First-principles data

compound  system  method  remark  result
a 5-atom Mn cluster on bare ZrN(100)  lowest flat-lying form  r2SCAN+rVV10  -  shortest Mn-Mn bond length in the cluster 2.83 Å; shortest distance to a surface N atom 2.09 Å; sum of the Bader charges of the cluster atoms 0.12 e; net spin magnetization of the cluster by Hirshfeld partitioning 5.1 μB; adhesion energy of the cluster to the support, without cluster relaxation energy (positive = attractive) 9.84 eV
Mn_5 cluster on the clean wurtzite ZnO(10-10) surface  most stable horizontal arrangement  r2SCAN+rVV10  the flat form isn't level  shortest Mn-Mn bond length in the cluster 2.62 Å; shortest distance to a surface O atom 1.92 Å; sum of the Bader charges of the cluster atoms 2.22 e; net spin magnetization of the cluster by Hirshfeld partitioning 4.6 μB; adhesion energy of the cluster to the support, without cluster relaxation energy (positive = attractive) 9.06 eV
a 5-atom Mn cluster on bare MgO(100)  lowest flat-lying form  r2SCAN+rVV10  -  shortest Mn-Mn bond length in the cluster 2.59 Å; shortest distance to a surface O atom 2.09 Å; sum of the Bader charges of the cluster atoms -0.05 e; net spin magnetization of the cluster by Hirshfeld partitioning 5.0 μB; adhesion energy of the cluster to the support, without cluster relaxation energy (positive = attractive) 4.32 eV
a 4-atom Mn cluster on Ti(0001)  lowest heaped or upright form  DFT-PBEsol  the program warned about an electronic state; the slab's magnetism may be an artefact; its magnetic state differs between methods  shortest Mn-Mn bond length in the cluster 2.34 Å; shortest distance to a surface Ti atom 2.35 Å; net spin magnetization of the cluster by Hirshfeld partitioning 3.5 μB; adhesion energy of the cluster to the support, without cluster relaxation energy (positive = attractive) 9.30 eV
a 5-atom Mn cluster on monolayer 1T-HfS2  lowest heaped or upright form  r2SCAN+rVV10  -  shortest Mn-Mn bond length in the cluster 2.62 Å; shortest distance to a surface S atom 2.34 Å; sum of the Bader charges of the cluster atoms 2.88 e; net spin magnetization of the cluster by Hirshfeld partitioning 3.9 μB; adhesion energy of the cluster to the support, without cluster relaxation energy (positive = attractive) 6.57 eV